Compound, Space group, Method, Electron density of states mass [m_e], Effective density of conduction states at 300 K [per cm³], Distance to the next conduction band [eV], Hole mass [m_e], Hole density of states mass [m_e], Effective density of valence states at 300 K [per cm³]
AgAuF3, P2_1/c, r2SCAN, 1.9, 6.4e+19, 0.13, 15, 20, 2.2e+21
AuAlAt4, I-4, r²SCAN+rVV10, 0.18, 2e+18, 1.20, 1.1, 2.6, 1.1e+20